HSE06 run on Sr4PtI4 (strontium platinum iodide) in C2/m finished: largest absolute integrated magnetization in any Sr atomic sphere = 0.10 μB